Simulation summary

* SrRhNiSb₂ (P4/nmm): PBEsol+DMFT largest long-lived d-shell local moment in the paramagnetic state 0.130 Bohr magnetons, largest instantaneous d-shell magnetic moment 1.134 Bohr magnetons, quasiparticle mass renormalization 1.173